Computed values

r2SCAN+D4 run on Ga2SiS (I-42d, no. 122), +1% axial strain in the [100] direction (remark: without LO-TO splitting) finished: maximum zone-center phonon frequency (no LO-TO splitting) = 415 cm⁻¹
PET-OMAD-S (machine-learned potential) run on In4S5Te (C2/m, no. 12) (remark: without LO-TO splitting) finished: maximum zone-center phonon frequency (no LO-TO splitting) = 329 cm⁻¹